Calculated properties

PBE0-D3(BJ)//ωB97X-D3(BJ) run on gas-phase ion-pair formation e⁻ + TaEtCl2 → TaEtCl⁺ (rearranged) + Cl⁻ + e⁻ (remark: not checked against measurements; a ground state's spin is unsure) finished: thermochemical onset at 0 K = 8.11 eV
PBE0-D3(BJ) run on gas-phase reaction P(NMe2)3 → P(NMe2)2 + NMe2 (remark: not checked against measurements) finished: bond strength as the dissociation enthalpy at T = 298 K = 274.0 kJ mol⁻¹, ΔS_rxn at 298 K and 1 bar = 212 J/(mol K)
r2SCAN run on layered hexagonal (held flat) Al0.75Sc0.25N with In on 16.7% of the cation sites, stress-free, one quasi-random Al28Sc12In8N48 cell (remark: not checked against measurements) finished: relative energy (wurtzite phase = 0) = 185.5 meV per formula unit
transition-state theory on rev-vdW-DF2//r2SCAN+rVV10 run on bare Mo(110) surface, MoOCl4 adsorbed on a full inhibitor layer of butanethiol (bound by BuSH → C4H9S* + ½ H2; 5.9 per nm²), 10 Pa gas pressure, 1.54 nm² cell (remark: not checked against measurements; each molecule is taken to wait as the bound ion; it binds more strongly between the inhibitors; the adsorbed precursor is ionized, so this holds only at about one per cell; with estimated vibrations) finished: log10 of the equilibrium fractional coverage by the intact molecule at 400 °C, ignoring reactions = -1.3
RPBE ΔSCF on r2SCAN+rVV10 geometries run on Ru(0001) slab with an ordered (2×2) overlayer of O adatoms in threefold hcp positions (¼ monolayer), surface Ru atom (bonded to 9 Ru, and to C of the adsorbate; 1.2 Å below the adsorbate-free surface's top heavy atom; one of 3 alike) beside reacted hexafluorobutadiene (split into F (on Ru) and C4F5 (on O and Ru)), surface coverage 0.99 nm⁻² (remark: its lab check passed, but had no case like this; other products may be lower) finished: Fermi-referenced Ru 3d5/2 XPS binding energy calibrated to a single measured peak = 279.86 eV, Ru 3d5/2 core-level shift with respect to the substrate line = -0.13 eV
transition-state theory on HSE06-D3(BJ)//r2SCAN+rVV10 run on amorphous Al₂O₃ surface bearing 7.2 OH groups per nm², reaction [C4H9O3P]H* + MoCl5 → [C4H9O3P]MoCl4* + HCl at a full inhibitor layer of butylphosphonic acid (bound by BuPO3H2 + OH* → PC4H10O3* + H2O; 5.4 per nm²), 10 Pa gas pressure, 1.11 nm² cell (remark: not checked against measurements; a chelated product may be lower; from a constrained structure, not a true saddle; one patch of a glass that a learned potential made; the reference layer relaxed to a lower form; the slab has a lower form; the true top may be higher; with estimated vibrations) finished: log10 of the net turnover frequency in s⁻¹ at 250 °C, neglecting competing reactions = -14.7, log10 of the net turnover frequency in s⁻¹ at 400 °C, neglecting competing reactions = -12.0, log10 of the net turnover frequency in s⁻¹ at 550 °C, neglecting competing reactions = -10.2
r2SCAN+rVV10 run on initially clean NiAl(110) after adsorption of 17.3 S atoms per nm², 0.92 nm² surface cell (remark: a rebuilt layer, which a real surface needn't reach; r2SCAN+rVV10's magnetism here may be an artefact) finished: mean QTAIM (Bader) atomic charge of added S bonded to 2 Al = -1.50 e, mean length of the S-Al bonds formed by added S with Al coordination number 2 = 2.189 Å
PBEsol run on ZrNiAl-type HfRuP (remark: not checked against measurements; the lattice has imaginary phonons at 295 K in one or more functionals) finished: (ħω_p,a)² = 4.06 eV², squared Drude plasma frequency (ħω_p)² along c = 20.0 eV²